DFT results

Sc3Ti4WTc4Ru4 (Fm-3m) was studied in DFT (r2SCAN), where its energy above competing phases equals 100 meV/atom and its states at Fermi level equals 0.83 per eV per atom.
Within DFT (r2SCAN), Nd8PoO31As7F (#1) is found to have an energy above competing phases of 34 meV/atom.
Within DFT (r2SCAN), Mo2LaTlO8 (#82) is found to have an energy above competing phases of 23 meV/atom.
Sr4Ce4O13 (#6) was studied in DFT (r2SCAN), where its energy above competing phases equals 39 meV/atom.
Within DFT (r2SCAN), Al2Si2O7 (#162) is found to have an energy above competing phases of 24 meV/atom.
Within DFT (r2SCAN), Zr28Ti8In8Pb5SnC20Bi6Te (#8) is found to have an energy above competing phases of 63 meV/atom, a cohesive energy of 5.96 eV/atom and a states at Fermi level of 0.33 per eV per atom.
Within DFT (r2SCAN), Al12Ba7LiKO24Te (#160) is found to have an energy above competing phases of 27 meV/atom.
Within HSE06+D3, ScBiS3 (#62) (remark: with spin-orbit coupling) is found to have an energy above competing phases of 32 meV/atom.
AgIr2P2Cl (#129) was studied in DFT (r2SCAN) (remark: with spin-orbit coupling), where its energy above competing phases equals 112 meV/atom.
Bi2Ta9Na (#123) was studied in DFT (r2SCAN) (remark: with spin-orbit coupling), where its energy above competing phases equals 51 meV/atom.
Al10MgNa2O16F2 (#156) was studied in DFT (r2SCAN), where its energy above competing phases equals 31 meV/atom.
Nb3SeS3 (#176) was studied in r2SCAN+rVV10, where its energy above competing phases equals 42 meV/atom and its states at Fermi level equals 0.43 per eV per atom.
Within DFT (r2SCAN), Ta48Ge15Sb (#1) is found to have an energy above competing phases of 64 meV/atom and a states at Fermi level of 0.53 per eV per atom.
AlBeMgAgTe4 (#7) was studied in r2SCAN+rVV10, where its energy above competing phases equals 18 meV/atom.
Ta3Ru4O14 (#136) was studied in DFT (r2SCAN), where its energy above competing phases equals 35 meV/atom and its states at Fermi level equals 0.43 per eV per atom.
Mg25SnSe27 (I4mm) was studied in r2SCAN+rVV10, where its energy above competing phases equals 20 meV/atom.